First-principles data

gas-phase reaction RhF → Rh + F
functional: CCSD(T)//PBE0-D3(BJ)
remark: not checked against measurements; spin-orbit coupling is treated only roughly; a ground state's spin is unsure; the program warned about an electronic state
bond dissociation energy at 298 K (as an enthalpy): 425.9 kJ mol⁻¹

a-TiO$_{2}$ with a surface OH coverage of 4.1 per nm², inhibitor layer of (dimethylamino)trimethylsilane (bound by SiMe3(NMe2) + H* → SiC3H9* + C2H7N), slab cell with a surface area of 1.46 nm²
functional: r²SCAN+rVV10
remark: this method missed its lab check on layers' densities and losses; one patch of a glass that a learned potential made
saturation coverage, until sites run out or further molecules gain over 0.7 eV less than the first: 3.4 molecules per nm²

amorphous Al2O3 with 7.2 OH per nm², reaction O-H* + Zr(NMe2)4 → O-Zr(NMe2)3* + HNMe2 (Zr(NMe2)4 = tetrakis(dimethylamido)zirconium), 1.11 nm² cell
functional: HSE06-D3(BJ)//r²SCAN+rVV10
remark: r2SCAN+rVV10 missed its lab check on barriers; crowded by its periodic images; includes a surface proton's move; one patch of a glass that a learned potential made; the slab has a lower form
energy barrier with respect to the adsorbed state: 0.24 eV

amorphous Si3N4 with 4.3 NH2 and 4.3 NH per nm², reaction [C11H19O2]* + HfCp(NMe2)3 → NMe2* + [C11H19O2]Hf(C5H5)(NMe2)2 (HfCp(NMe2)3 = (cyclopentadienyl)tris(dimethylamido)hafnium) at a full inhibitor layer of 2,2,6,6-tetramethyl-3,5-heptanedione (enol) (bound by Hthd + NH2* → C11H19O2* + NH3; 1.7 per nm²), less one molecule per cell,, 1.16 nm² cell, gas at 10 Pa
functional: transition-state theory on optB88-vdW//r²SCAN+rVV10
remark: not checked against measurements; from a constrained structure, not a true saddle; its edge-sharing tetrahedra may be unusually reactive; one patch of a glass that a learned potential made; the final products' energy is unknown; the reference layer relaxed to a lower form; the slab has a lower form; with estimated vibrations
log10 of the net turnover frequency in s⁻¹ at 150 °C, neglecting competing reactions: -54.3
log10 of the net turnover frequency in s⁻¹ at 250 °C, neglecting competing reactions: -44.8
log10 of the net turnover frequency in s⁻¹ at 350 °C, neglecting competing reactions: -38.4

an isolated pair of neutral Si and Cs atoms, lowest electronic state found, spin-unrestricted
functional: scalar-relativistic CCSD(T)
remark: unlike r2SCAN's
number of excess majority-spin electrons at a distance of 1.1 Å: 1
number of excess majority-spin electrons at a distance of 2.4 Å: 1

Si$_{2}$N$_{2}$O in non-crystalline form, reaction Si-O + H2O → Si-OH + H-O of one molecule with one Si-O bond, one representative site, d(Si–O) = 1.61 Å, ∠Si–O–Si = 122°, attacked Si bound to 3 O + 1 N, leaving O to 2 Si
functional: r²SCAN on r²SCAN+rVV10 geometries
remark: barely checked against measurements; a learned potential made the glass; probably about 0.2 eV too low, to judge by coupled cluster on molecules; the attacked bond doesn't fully break
ΔE‡ (relative to the separated gas molecule and glass): 2.60 eV
transition-state energy above the molecule's lowest state beside the bond: 2.55 eV

a-SiO$_{2}$ with a surface OH coverage of 4.1 per nm², HfCl4 adsorbed on a full inhibitor layer of (3-aminopropyl)triethoxysilane (bound by APTES + H* → SiC7H18NO2* + C2H6O; 1.4 per nm²), 10 Pa gas pressure, 1.45 nm² cell
functional: transition-state theory on ωB97M-V//r²SCAN+rVV10
remark: not checked against measurements; one patch of a glass that a learned potential made; the slab has a lower form; with estimated vibrations
log10 of the equilibrium fractional coverage by the intact molecule at 250 °C, ignoring reactions: -4.1

additional tungsten atom in the amorphous W$_{4}$N matrix, inserted into the largest voids, then relaxed, average over sites
functional: PBEsol on r²SCAN geometries
remark: the same calculation in r2SCAN missed its lab check; a learned potential made the glass; single hops understate the barrier to diffusion
migration barrier of the lowest-energy single hop, relative to its starting site: 1.34 eV
E$_{sol}$(TS) of the lowest-barrier hop, ref. bulk W: 2.95 eV

two-atom system of uncharged Sr and La in free space, lowest-energy state found, separate α and β spatial orbitals
functional: scalar-relativistic LDA
remark: unlike r2SCAN's
number of excess majority-spin electrons at a distance of 1.5 Å: 3
number of excess majority-spin electrons at a distance of 2.2 Å: 1
number of excess majority-spin electrons at a distance of 2.4 Å: 1

Bi_2 on clean monoclinic HfO$_{2}$($\bar{1}$11), minimum-energy configuration found, non-reacted with the surface
functional: PBEsol
remark: the same calculation in r2SCAN+rVV10 missed its lab check
−E$_{form}$ per atom of the adsorbed cluster, relative to isolated adatoms (positive = stable): 1.01 eV
energy required to detach a single atom from the cluster onto the bare surface as an isolated adatom: 2.03 eV
binding energy per atom relative to free atoms (positive = bound): 2.06 eV

anatase-phase TiO$_{2}$ in which 4 In and 4 Sb replace Ti atoms in a cell of 8 formula units, lowest-energy config. found, stress = 0, SG I$\bar{4}$m2, ideal anatase axes, a ≤ b, single domain, const. strain, T = 0 K
functional: LDA
remark: the same calculation in r2SCAN+rVV10 missed its lab check
effective k value along b over ±1 MV/cm: 10.6
field-induced polarization along b at 1 MV/cm: 0.85 μC/cm²
energy-storage density W at E = 1 MV/cm (E ∥ b): 0.43 J/cm³

W [Im$\bar{3}$m, no. 229], $\mathrm{O_{i}}$, lowest-energy site, O coordinated by 4 W
functional: r2SCAN
remark: rough, from a coarse k-mesh
trace of the relaxation volume tensor: 9.4 Å3